{"compound": "AlInSb₂(100) surface", "space_group": "No. 115", "system": "15.7 Å film", "method": "DFT-HSE06", "electron affinity [eV]": 3.90}